First-principles data

r2SCAN meta-GGA gives the substitutional S-S pair on Cu sites in Cu (Fm-3m, no. 225) (108-site supercell) (remark: not checked against measurements; the two sharing one site, which wasn't tried, may be lower; the interaction reaches far, so further shells and periodic images may matter; only an order of magnitude, with no vibrational entropy) an equilibrium log₁₀[c_pair/(c_1 c_2)] in dilute solution at 100 °C (c_1 and c_2 for unpaired atoms, all concentrations per host atom) of 5.9 and an equilibrium log₁₀[c_pair/(c_1 c_2)] in dilute solution at 400 °C (c_1 and c_2 for unpaired atoms, all concentrations per host atom) of 3.6.